With HSE06, we obtain for Sr₂AsI in #166 an a of 4.618 Å, a unit-cell parameter c of 23.60 Å, a volumetric mass density of 4.311 g cm⁻³, a mean NN distance of 3.207 Å, a shortest center-to-vertex distance in the I coordination polyhedron of 3.574 Å and a first-shell I bond distance (max.) of 3.574 Å. Calculations on HfIrCoAl in #216 with r2SCAN yield an a of 6.189 Å, a volumetric mass density of 12.79 g cm⁻³ and a mean NN distance of 2.680 Å. Calculations on ordered In₀.₂₅Al₀.₇₅Sb in #25 with r2SCAN yield an a of 4.432 Å, a b-axis length of 8.870 Å, a unit-cell parameter c of 6.261 Å, a volumetric mass density of 4.607 g cm⁻³, a mean NN distance of 2.691 Å and a shortest center-to-vertex distance in the Al coordination polyhedron of 2.667 Å. With HSE06, we obtain for Cs2FeCdC6N6 in Fm-3m (at 8 GPa) an a of 10.37 Å, a volumetric mass density of 3.520 g cm⁻³, a mean NN distance of 1.581 Å, a shortest center-to-vertex distance in the N coordination polyhedron of 1.158 Å, a first-shell N bond distance (max.) of 1.158 Å and a ΔV/V of -11.10 %.